Calculations on CuHg2GaS4 (space group I-42m) with DFT (r2SCAN) yield a mass of sulfur liberated in step 1 relative to initial sample mass of 9.7 %.
Calculations on pyrite-type cobalt phosphosulfide with r²SCAN+rVV10 yield a mass of sulfur liberated in step 1 relative to initial sample mass of 26.3 %.
With DFT (r2SCAN), we obtain for CuPS (space group Pnma) a mass of sulfur liberated in step 1 relative to initial sample mass of 5.1 %.
With DFT (r2SCAN), we obtain for FeSbS (space group P21/c) a mass of sulfur liberated in step 1 relative to initial sample mass of 15.3 %.